Computed values

PbZrO2Se in P4mm (+2% biaxial strain in the (100) plane) was studied in GLLB-SC, where its computed band gap equals 3.6 eV.
Ca₂SnPI₃ in P4/mmm, tetragonal was studied in PET-OMat-S (machine-learned potential), where its elastic constant C44 equals 10.48 GPa, its Poisson's ratio (Hill average) equals 0.279, its longitudinal speed of sound in a polycrystal equals 3.598 km/s, its transverse speed of sound in a polycrystal equals 1.993 km/s and its elastic Debye temperature equals 203.0 K.
Within PBE, ZrNb2CN2 in Immm is found to have a volume of 11 Å³/atom.
Within WC, InB₅As₂Sb₄ in P3m1, trigonal is found to have a density of states within about 0.4 eV of the Fermi level of 0.104 states/eV per atom.
TaTiSi2 in Cmmm (+1.6% biaxial strain in the (010) plane, other dimensions held) was studied in PBE, where its density of states within about 0.2 eV of the Fermi level equals 0.528 states/eV per atom.
ordered Hf₀.₂₅Zr₀.₇₅O₂ in P4̄2m, tetragonal (+2% (001) biaxial strain) was studied in LDA, where its volume equals 11 Å³/atom.
Within HSE06@PBE, BaSr2Sn3O9 in P4/mmm is found to have a computed band gap of 2.9 eV.
MoSn₄S₁₀ in P3̄m1, trigonal (under an applied pressure of 4 GPa) was studied in vdW-DF-cx (remark: doubtful: the average over energy may be far from the value at the Fermi level itself, and can even change the other way), where its density of states within about 0.4 eV of the Fermi level equals 0.188 states/eV per atom.
ordered InTe₀.₁₂₅Se₀.₁₂₅S₀.₇₅ in Cm, monoclinic (-1.5% (010) biaxial strain) was studied in r2SCAN, where its computed band gap equals 1.5 eV.
Mn₂CoNi in Pmmm, orthorhombic was studied in PET-OMat-S (machine-learned potential) (remark: not the ground state; without LO-TO splitting), where its top optical phonon equals 290 cm-1.
Al₃PAs₂ in Imm2, orthorhombic was studied in LDA, where its lowest optical phonon at the zone centre (negative if imaginary) equals 96.26 cm⁻¹.
Within r2SCAN, VCrN₂ in P6₃/mmc, hexagonal (remark: doubtful) is found to have a density of states within about 0.2 eV of the Fermi level of 0.401 states/eV per atom.